Calculated properties

[ωB97M-V/SMD//B3LYP-D4] aqueous oxidation of the Si-C bond in SiF3-CH2SiH3, a cluster model of SiC or SiCO, by H2O2 with F⁻, +3 explicit H2O, [preassociated etchant] = 1 M, stepwise oxidation (remark: this method missed its lab check; the change with temperature is unreliable; probably too high, as this functional overestimates saddles with a long O-O bond): largest free energy barrier at 80 °C measured from the reactants or any preceding minimum = 117.0 kJ mol⁻¹, log10 k (Eyring, per bond, k in s⁻¹, 80 °C, 1 M preassociated etchant) = -4.4
[dielectric-dependent r2SCAN hybrid on r2SCAN geometries] gallium arsenide (F-43m), Si on As's site at the Ga core of the perfect 60° dislocation, Burgers vector 1/2⟨110⟩, line along ⟨110⟩, glide plane (111), core structure: glide set, with a 5/7 ring and a single period, one defect per 16.0 Å of line (remark: the same calculation in r2SCAN missed its lab check in Si; includes the potential of a charged line, which depends on the cell): defect–dislocation binding energy for q = -1, positive for attraction = 0.38 eV
[optB88-vdW//rev-vdW-DF2] surface AlH(CH3)2 splitting into AlH(CH3) and CH3, all adsorbed, on Al/Sc-terminated Al3Sc(111) precovered with 4.3 N(CH3)2 per nm², simulation cell of 1.16 nm² in the surface plane (remark: the same calculation in rev-vdW-DF2 missed its lab check on clean surfaces' barriers; the barrier may be far too high, as the path may not begin at the reactant's lowest pose; the surface itself rearranges; it binds differently on the clean surface): difference in gas-referenced transition-state energy between the covered and clean surfaces (covered − clean) = 1.01 eV
[RPBE//rev-vdW-DF2] reaction I2* → 2 I* on Si-terminated MnP-type RhSi(011) (axes b < a < c) precovered with 8.8 Cl per nm², simulation cell of 1.58 nm² in the surface plane (remark: the saddle has no imaginary mode on a rigid slab; any barrier to entering the layer is left out): E_a,app (from the gas-phase reactant) = 1.52 eV
[DD-r2SCAN] cubic diamond (carbon), As–vacancy pair (As_C–V_C), spin state with total moment 1 μB for defect charge 0 and 0 μB for defect charge -1 (remark: such values missed their lab check): free-to-bound emission linewidth at 0 K (electron capture in charge state 0) = 0.23 eV, PL FWHM (0 K, hole capture, initial charge -1) = 0.22 eV
[ωB97X-D3(BJ)] gaseous NbF5(NMe3)⁻, doublet, anion of: pentafluoro(trimethylamine)niobium: maximum Hirshfeld spin population on a single F atom = 0.05, ligand spin population (Hirshfeld), NMe3 = 0.03
[RPBE on r2SCAN geometries] Mo2C (Pbcn), Fe on C's site, rich limits set by the pure elements or spontaneous vacancies, ignoring other compounds (remark: not checked against measurements): Fe impurity formation energy in the Mo-rich limit, referenced to bulk Fe = 3.39 eV, Fe impurity formation energy in the C-rich limit, referenced to bulk Fe = 3.94 eV
[DFT (r2SCAN)] hexagonal gallium nitride, F–Sc complex (F_N–Sc_Ga), spin state with total moment 1 μB for defect charge +1 and 0 μB for defect charge 0 (remark: one charge is never the lowest (negative U); it has rearranged away from the named sites; such values missed their lab check): ΔE_rel at q = +1, initial geometry q = 0 = 1.22 eV, electron–phonon coupling strength (Huang–Rhys factor) in charge state +1, from the geometry of charge state 0 = 53, ħΩ (charge +1, +1/0 configuration coordinate) = 21 meV, ΔE_rel at q = 0, initial geometry q = +1 = 0.85 eV, electron–phonon coupling strength (Huang–Rhys factor) in charge state 0, from the geometry of charge state +1 = 35, ħΩ (charge 0, +1/0 configuration coordinate) = 21 meV
[hybrid DFT (HSE06)] near-interface Si dangling bond with three N back-bonds at Si3N4 on both polar faces of Al0.25Ga0.75N, 1.0 Å into the amorphous Si3N4 from interface 2, the N face, (000-1), of Al0.25Ga0.75N against Si3N4, total charge 0, reaction: Si-H + H′2 → Si-H′ + HH′ (remark: one path at one site in one model; not checked against measurements): E_TS − E_IS = 1.79 eV, reverse reaction barrier = 2.46 eV, reaction energy ΔE_r (E_FS − E_IS) = -0.67 eV
[DFT (r2SCAN)] molybdenum (Im-3m), ordered alloy with Pd on 1 of 16 Mo sites, neutral Mo15Pd supercell, space group Pm-3m, uniaxial tension along [100], transverse stresses relaxed: transverse strain perpendicular to the loading direction and to [010] at 12.5% tensile strain = -3.8 %, transverse strain perpendicular to the loading direction and to [010] at 15% tensile strain = -4.8 %
[optB88-vdW//rev-vdW-DF2] HCOO adsorbed on Rh(211) precovered with 1.7 (Cp) per nm², 1.78 nm² cell (remark: the same calculation in rev-vdW-DF2 missed its lab check on clean surfaces; the search may have missed a lower arrangement of the layer): energy of formation from H2O(g), CH4(g) and H2(g) = 0.49 eV
[ωB97M-V/SMD//B3LYP-D4] OH⁻ attack on a NbO(OH)2-ONbO(OH)2 cluster representing Nb2O5 with Nb–O bond rupture in aqueous medium, extra explicit H2O: 3, etchant: 1 mol/L, reaction type: hydrolysis (remark: this method missed its lab check; the change with temperature is unreliable; rough, as its top isn't a saddle; the metal has fewer neighbors than in many solids, so may react far more easily than its film; the metal may hold too few waters; ωB97M-V's barriers on metals are below measured ones; forms with a further bridge, which can be much lower, were left out): largest free energy barrier at 80 °C measured from the reactants or any preceding minimum = 24.9 kJ mol⁻¹, common logarithm of the transition-state theory (TST) rate per bond per second in 1 molar etchant at 80 °C = 9.2
[LC-ωPBE-D3(BJ)/SMD//B3LYP-D4] acid-assisted hydrolytic rupture of the Si–Br bond in Si(SiH3)3–Br (a cluster mimicking halogen-etched silicon) by the H3O⁺ ion in aqueous media, 6 additional explicit H₂O, etchant at 1 mol L⁻¹, associative reaction path (remark: this method missed its lab check; the change with temperature is unreliable; probably too high, as the hydronium must stay beside the bond): common logarithm of the transition-state theory (TST) rate per bond per second in 1 molar etchant at 80 °C = 5.3, common logarithm of the transition-state theory (TST) rate per bond per second in 1 molar etchant at 160 °C = 4.7
[transition-state theory with Eckart tunneling on ωB97M-V//ωB97X-D3(BJ)] gas-phase silylation Hf(N(CH3)2)3Cp + SiH4 → Hf(N(CH3)2)3(SiH3) + CpH (remark: not checked against measurements): log10(k_∞/cm³ molecule⁻¹ s⁻¹) at 100 °C = -48.7, log10(k_∞/cm³ molecule⁻¹ s⁻¹) at 200 °C = -41.2, log10(k_∞/cm³ molecule⁻¹ s⁻¹) at 300 °C = -36.3, log10(k_∞/cm³ molecule⁻¹ s⁻¹) at 400 °C = -32.8
[r2SCAN+rVV10] Se vacancy with added 2 H near the interface of amorphous Al2O3 on monolayer WSe2, located in the single layer of WSe2, 1.6 Å off interface #1 (remark: one site in one model; includes a wider rearrangement of the stack; not checked against measurements): binding energy (positive if bound) relative to 2 separate atoms of interstitial H 0.4 Å into the amorphous Al2O3 (Fermi level at the VBM of monolayer WSe2) = -0.35 eV, binding energy (positive if bound) relative to 2 separate atoms of interstitial H 0.4 Å into the amorphous Al2O3 (Fermi level at mid-gap of monolayer WSe2) = 0.12 eV, binding energy (positive if bound) relative to 2 separate atoms of interstitial H 0.4 Å into the amorphous Al2O3 (Fermi level at the CBM of monolayer WSe2) = 1.18 eV
[HSE06 on r2SCAN geometries] amorphous In-Ga-Zn oxide (In:Ga:Zn = 1:3:2), O atom (bonded to 1 Ga and 3 Zn at 1.87 to 2.15 Å), defect-free, quenched sample 6 (remark: such values missed their lab check; a learned potential made the glass): C_Q (e²qQ/h) of ¹⁷O = 2.72 MHz
[DD-PBE0 on HSE06 geometries] alpha-quartz silica (P3221), B–Li complex (B_Si–Li_i), charge -1, spin 1/2, about C1 symmetry, nucleus: O with 2 Si at 1.59 to 1.66 Å, 1.66 Å from the atom with the most spin (remark: this charge is never the stable one): isotropic hyperfine parameter a for ¹⁷O = -23.6 MHz, A_dip(¹⁷O) (A∥ = A_iso + 2A_dip) = -3.24 MHz, ¹⁷O quadrupole coupling constant = -5.59 MHz, N↑ − N↓ in the atom's Voronoi cell = 0.024 electrons
[hybrid DFT (HSE06)] θ-alumina (C2/m), Hf–vacancy complex (Hf_Al–V_O), charge 0, spin 1/2, on the Al site with 6 O at a mean 1.93 Å and the O site with 3 Al at a mean 1.79 Å, about Cs symmetry, nucleus: O with 3 Al at 1.74 to 1.87 Å, 3.34 Å from the atom with the most spin, mean of 2 alike: isotropic hyperfine parameter a for ¹⁷O = -37.7 MHz, A_dip(¹⁷O) (A∥ = A_iso + 2A_dip) = -4.14 MHz, ¹⁷O quadrupole coupling constant = 3.97 MHz, asymmetry of the EFG tensor = 0.31, N↑ − N↓ in the atom's Voronoi cell = 0.034 electrons, atomic s spin population ρ_s (PAW sphere) = 0.004 electrons
[binary-encounter-Bethe (BEB) theory on Hartree-Fock orbitals with an ωB97M-V threshold] gaseous MeCp, name: methylcyclopentadienyl radical (remark: not checked against measurements; its ionization threshold is unsure): total electron-impact ionization cross section Q_ion(10 eV) = 0.565 Å², total electron-impact ionization cross section Q_ion(12 eV) = 1.19 Å²
[hybrid DFT (HSE06)] chlorine substituting for oxygen in amorphous InGaZnO4 generated with a cooling rate of 270 K/ps, O site originally coordinated by two Zn at 1.87 and 1.98 Å and two In at 2.08 and 2.22 Å (remark: a learned potential made the glass; not checked against measurements; one site in one model; includes a lasting rearrangement of the glass): ΔE_rxn of O vacancy filling (½Cl2 reference, charge 0 → +1, E_F = E_C, negative when favored) = -2.80 eV, ΔE_rxn of O vacancy filling (½Cl2 reference, charge +2 → +1, E_F = E_C, negative when favored) = -3.51 eV
[DFT-PBEsol] Al_Si at the (103)[010] symmetric tilt grain boundary in C11b MoSi2, A = 0.99 nm² per solute (remark: not checked against measurements): Rice-Wang ΔW_sep per solute, most favorable free-surface site on either side of the fracture (< 0 embrittling) = 0.36 eV
[harmonic transition-state theory on RPBE//rev-vdW-DF2] I elimination, SiI2N(C(CH3)(NCH3))(CH3)* → SiIN(C(CH3)(NCH3))(CH3)* + I*, on Ni/Si-terminated NiSi(010) (b < a < c axis convention): log10 k_fwd (s⁻¹) at 200 °C = 12.0, log10 k_fwd (s⁻¹) at 300 °C = 12.1, log10 k_fwd (s⁻¹) at 400 °C = 12.1, lg(k_rev/s⁻¹) at 300 °C, site-normalised, unit coverages = 5.3
[hybrid DFT (HSE06)] monoclinic hafnium oxide, Ag incorporated on the Hf sublattice, charge 0, spin 1/2, about C1 symmetry, nucleus: O with 3 Hf at 2.06 to 2.16 Å and 1 O at 2.36 Å, 2.36 Å from the atom with the most spin: smallest-magnitude principal value of the ¹⁷O hyperfine tensor = -4.58 MHz, intermediate-magnitude principal value of the ¹⁷O hyperfine tensor = -5.30 MHz, largest-magnitude principal value of the ¹⁷O hyperfine tensor = -95.5 MHz, core-polarisation term of the isotropic ¹⁷O HFCC = 25.5 MHz
[hybrid DFT (HSE06)] freestanding monolayer h-BN with Ag substituted at the N site (remark: such sites, shapes and spins missed their lab check): total spin moment, charge state 0 = 0.0 μB, separation between the Ag atom and its closest neighbour, B, for q = 0 = 2.16 Å, Bader charge on Ag (q = 0) = -0.09 e, total spin moment, charge state -1 = 1 μB, separation between the Ag atom and its closest neighbour, B, for q = -1 = 2.20 Å, Bader charge on Ag (q = -1) = -0.41 e